Simulation summary

formula; case; theory; (Z*11 + Z*22)/2 of N, mean, with axis 3 along c [e]; Z*33(N), mean, with axis 3 along c [e]
Zn and Hf co-doped wurtzite AlN (8.33% and 8.33% of cation sites, respectively); (0001) film, in-plane biaxial strain -2%, a single quasi-random Al₄₀Zn₄Hf₄N₄₈ configuration; r2SCAN+rVV10; -2.59; -2.76
wurtzite AlN with Mg on 12.5% of the cation sites and Hf on 12.5% of the cation sites; stress-free, one quasi-random Al36Mg6Hf6N48 cell; r2SCAN+rVV10; -2.60; -2.81
Mg and Ta co-doped wurtzite AlN (25% and 12.5% of cation sites, respectively); (0001) film, in-plane biaxial strain -1%, a single quasi-random Al₃₀Mg₁₂Ta₆N₄₈ configuration; r2SCAN+rVV10; -2.57; -2.75